First-principles data

r2SCAN run on ZrS2, sheet, on the lattice of SnS2 finished: average nearest-neighbour interatomic distance = 2.565 angstrom, thickness t measured between outermost atomic centres = 2.892 angstrom, average nearest-neighbor distance at the 6-coordinate Zr site = 2.565 angstrom
HSE06 run on trigonal BiCdRbBr6 (space group P312), fixed CsCdBiBr6 cell finished: average nearest-neighbour interatomic distance = 2.913 angstrom, average nearest-neighbor distance at the 6-coordinate Rb site = 3.652 angstrom
HSE06 run on monoclinic ordered Zn0.5Cd0.5GePAs (space group C2), +1.5% shear deformation between [010] and [100] finished: average nearest-neighbour interatomic distance = 2.399 angstrom, shortest bond length from Zn to its first coordination sphere = 2.417 angstrom, largest Zn–ligand distance in the first coordination shell = 2.481 angstrom
PBEsol run on cubic Ni7Ir (space group Fm-3m), +3% axial strain along [001] at fixed cross-section finished: average nearest-neighbour interatomic distance = 2.491 angstrom, shortest bond length from Ir to its first coordination sphere = 2.491 angstrom, largest Ir–ligand distance in the first coordination shell = 2.529 angstrom
PBEsol run on orthorhombic LaSO (space group Cmce), +1.2% shear deformation between [100] and [001] finished: average nearest-neighbour interatomic distance = 2.279 angstrom, shortest bond length from O to its first coordination sphere = 2.365 angstrom, largest O–ligand distance in the first coordination shell = 2.403 angstrom
HSE06 run on theta-Al2O3 (space group C2/m), +3.6% axial strain along [100] at fixed cross-section finished: average nearest-neighbour interatomic distance = 1.797 angstrom, shortest bond length from O to its first coordination sphere = 1.764 angstrom, largest O–ligand distance in the first coordination shell = 2.009 angstrom
r2SCAN run on rhombohedral Sn4Cu2Ni (space group R-3m), fixed AuCu2Sn4 cell finished: average nearest-neighbour interatomic distance = 2.644 angstrom, average nearest-neighbor distance at the 8-coordinate Ni site = 2.686 angstrom
r2SCAN run on tetragonal WHfO4 (space group I41md), fixed IrWO4 cell finished: average nearest-neighbour interatomic distance = 1.956 angstrom, average nearest-neighbor distance at the 6-coordinate Hf site = 2.067 angstrom
HSE06 run on orthorhombic ZnBa2O3 (space group Immm), +2% axial strain along [100] at fixed cross-section finished: average nearest-neighbour interatomic distance = 2.244 angstrom, shortest bond length from Ba to its first coordination sphere = 2.691 angstrom, largest Ba–ligand distance in the first coordination shell = 2.857 angstrom
PBEsol run on triclinic Ni2CrS4 (space group P-1), fixed CrV2S4 cell finished: average nearest-neighbour interatomic distance = 2.273 angstrom, average nearest-neighbor distance at the 9-coordinate Ni site = 2.534 angstrom
HSE06 run on monoclinic GaRb6BAs4 (space group C2), fixed Cs6GaBAs4 cell finished: average nearest-neighbour interatomic distance = 2.808 angstrom, average distance from the Rb site to the atoms in its nearest-neighbour shell = 3.872 angstrom
r2SCAN run on monoclinic ordered In0.8Al0.2N (space group Cm), (001)-plane biaxial strain: -1.5%, cell clamped out of plane finished: average nearest-neighbour interatomic distance = 2.034 angstrom, shortest bond length from In to its first coordination sphere = 2.126 angstrom, largest In–ligand distance in the first coordination shell = 2.171 angstrom
PBEsol run on tetragonal ordered Zr0.5Ti0.5O2 (space group P-421m), +2% axial strain along [001] at fixed cross-section finished: average nearest-neighbour interatomic distance = 1.985 angstrom, shortest bond length from Ti to its first coordination sphere = 1.946 angstrom, largest Ti–ligand distance in the first coordination shell = 2.019 angstrom
r2SCAN run on tetragonal Sn4Mn3PdY2 (space group P-4m2) finished: average nearest-neighbour interatomic distance = 2.789 angstrom, a-axis length = 4.359 angstrom, c = 11.81 angstrom, average distance from the Sn site to the atoms in its nearest-neighbour shell = 2.720 angstrom
r2SCAN run on hexagonal ZnAgZr (space group P-62m), +3.6% shear deformation between [0001] and [1-100] finished: average nearest-neighbour interatomic distance = 2.690 angstrom, shortest bond length from Ag to its first coordination sphere = 2.611 angstrom, largest Ag–ligand distance in the first coordination shell = 2.968 angstrom
r2SCAN run on La2NiLiSn4 (space group Amm2), on the lattice of La2NiLiGe4 finished: average nearest-neighbour interatomic distance = 2.574 angstrom, average distance from the Sn site to the atoms in its nearest-neighbour shell = 2.499 angstrom